Calculated properties

| formula | space group | system | functional | density of electronic states g(E) within roughly 0.2 eV on either side of the Fermi level [states/eV per atom] | degree of spin polarisation around EF [%] | largest local magnetic moment (spin contribution) [μ_B] |
|---|---|---|---|---|---|---|
| hexagonal MnNiP | P-62m | +2.4% (10-10) biaxial strain | DFT (LDA) | 0.639 | -55.18 | 2.185 |